| formula | symmetry | system | functional | result |
|---|---|---|---|---|
| NiS | P42/mmc | (101) surface, 11.4 Å film | PBEsol | surface energy per unit area 0.70 J m⁻² |
| rhombohedral GeSb2Te4 | R-3m | neutral Sb vacancy (V(Sb)), 28-atom cell | LDA | N(E) within ~0.4 eV of EF 0.516 states/eV per atom |
| tetragonal ordered Sn0.25Si0.25Ge0.5 | P-4m2 | - | r²SCAN | V/N 24.8 Å^3/atom |
| monoclinic ordered Ga0.4Al0.6P0.4As0.6 | Cm | - | PET-OMat-S (machine-learned potential) | B0 69 GPa |